DFT results

1. MgCd2C3N6 (No. 12): LDA CBM effective mass 0.85 m0
2. Nb2Mo2SSe7 (P3m1), neutral Mo-on-Se antisite (site 1 of 7), 36-atom cell: optB88-vdW mean density of states in a window of roughly ±0.4 eV centred on E_F 0.525 states/eV per atom